Calculated properties

transition-state theory on optB88-vdW//r2SCAN+rVV10 predicts that the reaction [C2H3O2]* + Ru(tmm)(CO)3 → [C2H3O2]Ru(tmm)(CO)2* + CO (Ru(tmm)(CO)3 = tricarbonyl(trimethylenemethane)ruthenium) at a full inhibitor layer of acetic acid (bound by AcOH + OH* → C2H3O2* + H2O; 6.7 per nm²) on OH-terminated amorphous HfO₂ (6.7 OH nm⁻²) (1.19 nm² slab cell, gas phase at 10 Pa) (remark: not checked against measurements; an unconfirmed saddle; one patch of a glass that a learned potential made; with estimated vibrations) has a log₁₀ of the net reaction rate per surface site (s⁻¹) at 150 °C, side reactions ignored of -14.1, a log₁₀ of the net reaction rate per surface site (s⁻¹) at 250 °C, side reactions ignored of -11.5 and a log₁₀ of the net reaction rate per surface site (s⁻¹) at 350 °C, side reactions ignored of -9.7.

HSE06 gives Al on Si's site next to C on Si's site in beta-Si3N4 (P63/m) (charge 0, spin 1/2, about C1 symmetry, nucleus: Si with 4 N at 1.72 to 1.74 Å, 1.72 Å from the atom with the most spin, the higher in isotropic coupling's size of 2 such) (remark: the isotropic part lacks core polarization) an A_iso(²⁹Si) of 31.2 MHz and a b(²⁹Si) (A∥ = a + 2b) of 0.62 MHz.